* hexagonal ZrMn6GaSn5 [P-6m2]: r2SCAN formation energy per atom -0.16 eV/atom